According to ωB97X-D3(BJ), the gas-phase SiHCl3 + Al(CH3)3 ligand-exchange product complex before dissociation into SiHCl2CH3 and Al(CH3)2Cl (calculated as a singlet) has a r_Al–Cl (bond formed during the reaction) of 2.15 Å and a Mayer bond order for the aluminum–chlorine bond established in the course of the reaction of 1.00. According to ωB97X-D3(BJ), the gas-phase AlCl3 + Al(C2H5)3 ligand-exchange product complex before dissociation into Al(C2H5)Cl2 and Al(C2H5)2Cl (calculated as a singlet) has a r_Al–Cl (bond formed during the reaction) of 2.31 Å and a Mayer bond order for the aluminum–chlorine bond established in the course of the reaction of 0.60. According to ωB97X-D3(BJ), the reactant complex of the gas-phase protolysis Al(CH3)2Cl + N2H4 → Al(NH2NH)(CH3)2 + HCl (singlet) has a r(Al–Cl) of the scissile bond of 2.17 Å, a Mayer bond order of the Al–Cl bond broken in the reaction of 0.98, a r(H–N) of the scissile bond of 1.02 Å, a Mayer bond order of the H–N bond broken in the reaction of 0.98, a r_Al–N (bond formed during the reaction) of 2.06 Å and a Mayer bond order for the aluminum–nitrogen bond established in the course of the reaction of 0.55. At the ωB97X-D3(BJ) level, the reactant complex of the gas-phase ligand exchange InCl3 + Al(C2H5)3 → In(C2H5)Cl2 + Al(C2H5)2Cl (singlet) shows a r_Al–Cl (bond formed during the reaction) of 2.50 Å and a Mayer bond order for the aluminum–chlorine bond established in the course of the reaction of 0.38. At the ωB97X-D3(BJ) level, the transition state of the gas-phase ligand exchange BCl3 + AlI3 → BCl2I + AlClI2 (singlet path, step 1 of 2) shows a r_Al–Cl (bond formed during the reaction) of 2.39 Å and a Mayer bond order for the aluminum–chlorine bond established in the course of the reaction of 0.52. According to ωB97X-D3(BJ), an intermediate minimum on the potential energy surface for the gas-phase ligand exchange HfCl4 + Al(CH3)3 → Hf(CH3)Cl3 + Al(CH3)2Cl (singlet state, after bond formation but before bond cleavage) has a r_Al–Cl (bond formed during the reaction) of 2.25 Å and a Mayer bond order for the aluminum–chlorine bond established in the course of the reaction of 0.69. According to PBE0-D3(BJ), gaseous AlCl2(StBu) has a coordination bond length Al-Cl, central atom to ligand of 2.089 Å, a coordination bond length Al-S, central atom to ligand of 2.148 Å, a central Al atomic charge from intrinsic atomic orbitals of 0.91 e and a net Bader charge on the Al center of 2.34 e. At the ωB97X-D3(BJ) level, the WOCl4 + AlH(CH3)2 → WH(O)Cl3 + Al(CH3)2Cl ligand-exchange transition state in the gas phase (step 2 of the 2-step singlet mechanism) shows a r_Al–Cl (bond formed during the reaction) of 2.15 Å and a Mayer bond order for the aluminum–chlorine bond established in the course of the reaction of 0.96. At the ωB97X-D3(BJ) level, gaseous AlCl(PH3)⁻ (doublet, anion of: chloro(phosphine)aluminium) shows a distance between Al and Cl of 2.336 Å, a distance between Al and P of 2.509 Å and a θ(Cl–Al–P) of 85 deg. According to ωB97X-D3(BJ), an intermediate of the gas-phase ligand exchange ScCp2Cl + AlH3 → ScHCp2 + AlH2Cl (singlet state, after bond formation but before bond cleavage) has a r_Al–Cl (bond formed during the reaction) of 2.27 Å and a Mayer bond order for the aluminum–chlorine bond established in the course of the reaction of 0.66. According to ωB97X-D3(BJ), the reactant adduct in the vapor-phase ligand-exchange step RhCl(CO)2 + Al(CH3)3 → Rh(CH3)(CO)2 + Al(CH3)2Cl (calculated as a singlet) has a r_Al–Cl (bond formed during the reaction) of 3.36 Å and a Mayer bond order for the aluminum–chlorine bond established in the course of the reaction of 0.00. According to PBE0-D3(BJ), gaseous AlCl2(OEt) has a coordination bond length Al-Cl, central atom to ligand of 2.071 Å, a coordination bond length Al-O, central atom to ligand of 1.665 Å, a central Al atomic charge from intrinsic atomic orbitals of 1.19 e and a net Bader charge on the Al center of 2.44 e. According to ωB97X-D3(BJ), gaseous AlCl2(PH3) (name: dichloro(phosphine)aluminium) has a center-to-ligand Al-Cl separation of 2.138 Å, a distance between Al and P of 2.493 Å, a ∠Cl–Al–Cl of 115 deg and a θ(Cl–Al–P) of 95 deg. At the ωB97X-D3(BJ) level, gaseous AlCl(NH2)2⁻ (doublet, anion of: diamidochloroaluminium) (remark: the ion is at best metastable) shows a distance between Al and Cl of 2.247 Å, a center-to-ligand Al-N separation of 1.842 Å, a θ_min(Cl–Al–N) of 103 deg, a maximum Cl-Al-N angle of 115 deg and a ∠N–Al–N of 109 deg. According to ωB97X-D3(BJ), gaseous AlCl(OEt)⁺ (singlet, cation of: chloro(ethoxo)aluminium) has a distance between Al and Cl of 2.008 Å, a distance between Al and O of 1.665 Å and a θ(Cl–Al–O) of 161 deg. At the ωB97X-D3(BJ) level, an intermediate of the gas-phase ligand exchange AlCl3 + Al(N(CH3)2)3 → Al(N(CH3)2)Cl2 + Al(N(CH3)2)2Cl (singlet state, after bond formation but before bond cleavage) shows a r_Al–Cl (bond formed during the reaction) of 2.33 Å and a Mayer bond order for the aluminum–chlorine bond established in the course of the reaction of 0.56.